an O vacancy holding one H in amorphous In-Si-Zn oxide (In:Si:Zn = 3:1:2) was studied in HISS (remark: a learned potential made the glass; not checked against measurements; leaves out levels buried in the valence band; some of its traps are shallow in r2SCAN, and may ionise in a larger cell), where its standard deviation over sites of the filled Kohn-Sham defect level (charge -1) equals 0.39 eV.